Simulation summary

Task: estimate the WC result for a sheet of HfSn3S6Se2 (remark: doubtful: it includes the strain energy of another functional's geometry).
Answer: mixing energy relative to isostructural Sn₂S₃Se and Hf₂S₃Se sheets 45.89 meV/atom

Q: What does HSE give for a 2D sheet of Hf₃SnS₆Se₂ (remark: doubtful: it includes the strain energy of another functional's geometry)?
A: The mixing energy relative to isostructural Sn₂S₃Se and Hf₂S₃Se sheets is 38.53 meV/atom.